First-principles data

Within mBEEF, the neutral iridium vacancy (next to 4 Ir and 6 Si) in Ir3 Ni4 Pt1 Si8 [Pm] (32-atom supercell, referenced to the pure elements) (remark: doubtful: it includes the strain energy of another functional's geometry) is found to have a defect formation enthalpy ΔHf of 2.1 eV.

Within r²SCAN, a neutral lead-on-tin antisite defect (site 1 of 2) in Pb1 Se4 Sn3 [Cmmm] (32-atom supercell, referenced to the pure elements) is found to have a defect formation enthalpy ΔHf of -0.5 eV.

Within vdW-DF-cx, a neutral fluorine interstitial defect in Pt3 Se8 Sn1 [C2/m] (24-atom supercell, referenced to the pure elements) (remark: doubtful: it includes the strain energy of another functional's geometry) is found to have a defect formation enthalpy ΔHf of -1.1 eV.

Within GGA-PBEsol, a neutral Cr vacancy in CrMnRuSb [F-43m] (32-atom cell, from the pure elements) (remark: doubtful) is found to have a defect formation enthalpy ΔHf of -0.5 eV.

Within mBEEF, a neutral oxygen interstitial defect in Cu3 Fr1 S2 [P-3m1] (36-atom supercell, referenced to the pure elements) (remark: doubtful: it includes the strain energy of another functional's geometry) is found to have a defect formation enthalpy ΔHf of -0.1 eV.

Within r²SCAN+SOC, a neutral iridium-on-niobium antisite defect (site 1 of 2) in Al1 Ir1 Mo4 Nb2 [Pm] (32-atom supercell, referenced to the pure elements) (remark: doubtful: it includes the strain energy of another functional's geometry) is found to have a defect formation enthalpy ΔHf of -0.1 eV.

Within PET-MAD-S 1.6 (machine-learned potential), a neutral nitrogen-on-carbon antisite defect (site 2 of 2) in C2 N3 Ta4 W1 [Cm] (30-atom supercell, referenced to the pure elements) is found to have a defect formation enthalpy ΔHf of -1.5 eV.

A neutral carbon interstitial defect in Rh6 V1 W1 [P-6m2] (24-atom supercell, referenced to the pure elements) was studied in HSE (remark: doubtful: it includes the strain energy of another functional's geometry), where its defect formation enthalpy ΔHf equals 1.5 eV.